Calculated properties

According to LDA + Kubo-Greenwood on PBEsol geometries, random substitution of aluminum by gallium in RuAl [Pm-3m] (concentration 12% on the aluminum sublattice, 6.1 per 100 sites overall, frozen ions, orientationally averaged) (remark: the extrapolation to zero broadening is over 20% unsure) has a residual resistivity of 2.2 μΩ cm and a residual resistivity per defect concentration of 0.36 μΩ cm per % of sites. At the r2SCAN-D4//ωB97X-D3(BJ) level, gaseous Mg(NCO)2 (name: bis(isocyanato)magnesium) (remark: not checked against measurements; this method's vertical and adiabatic electronic energies are in an impossible order, so at least one is poor) shows a vertical ionization energy of 9.78 eV and an adiabatic ionization energy of 9.86 eV. At the ωB97M-V/SMD//B3LYP-D4 level, the second intermediate of Si–Si bond scission in Si(OH)$_3$–SiH$_2$F (Si cluster model) by aqueous OH⁻ (3 further explicit waters, etchant at 1 mol/L, associative path; at this point: with the bond broken and a new group on the center) shows an intrinsic atomic orbital charge on the central Si of 1.93 e and an intrinsic atomic orbital charge on the leaving Si of 0.26 e. At the r2SCAN meta-GGA level, an O atom (bonded to 2 In and 1 Ga; 3.80 Å from the defect) at an O vacancy with one H 4.1 Å away (charge +1; as H on metal; the missing O was bonded to 3 Ga; the metals nearest to the vacant site are Ga at 2.2 Å, Ga at 2.6 Å, Ga at 2.9 Å, Ga at 3.1 Å and Ga at 3.1 Å) in amorphous In-Ga mixed oxide with a molar In-to-Ga ratio of 1:5 (remark: such values missed their lab check; a learned potential made the glass) shows a quadrupole coupling C_Q of ¹⁷O of 4.55 MHz and a field-gradient asymmetry η of 0.71. At the r2SCAN with a full core hole level, an O atom (neighbours Zn at 1.92 Å (which has 4 O), Zn at 2.00 Å (4 O), In at 2.21 Å (5 O), In at 2.23 Å (6 O)) in amorphous InGaZnO4 of low density (5.24 g/cm³) (defect-free, quenched sample 5, 1 eV broadening, energy scale calibrated to ZnO's measured peak) (remark: not checked against measurements; a learned potential made the glass) shows a peak cross-section of the O K-edge absorption (1st of 2 peaks) of 1.14 Mb and a peak cross-section of the O K-edge absorption (2nd of 2 peaks) of 0.75 Mb. At the PBEsol ΔSCF on r2SCAN+rVV10 geometries level, a Cl atom (bonded to Al; accepting an H bond from N) of intact adsorbed AlMe2Cl on β-Si3N4(0001) with 6.0 F and 6.0 NH per nm² (coverage 0.67 per nm²) (remark: not checked against measurements) shows a core-level Cl 2p3/2 binding-energy shift (relative to Cl bonded to Al in gaseous AlMe2Cl) of -1.32 eV. At the r2SCAN+rVV10//rev-vdW-DF2 level, H abstraction from adsorbed Ru(acac)2(CO)$_2$, giving Ru(CH$_3$C(O)CHC(CH$_2$)O)(acac)(CO)$_2$* and H*, on ruthenium(0001) bearing a CO precoverage of 5.7 nm⁻² (1.59 nm² cell, acac: acetylacetonate) (remark: the same calculation in rev-vdW-DF2 missed its lab check on clean surfaces' barriers; the top lies below the separated reactants or products) shows an activation barrier from the adsorbed reactant of -0.01 eV and an energy of the transition state less that on the clean surface, both relative to the gas of 0.08 eV. At the r2SCAN meta-GGA level, an extra Ge atom in organosilicate glass (SiCOH) with one methyl group to three Si (q = 0, average of the lowest-energy sites of the cells) (remark: the glass is a bond-switching model) shows a Bader charge of Ge of 1.06 e and a net spin moment of 0.0 μB.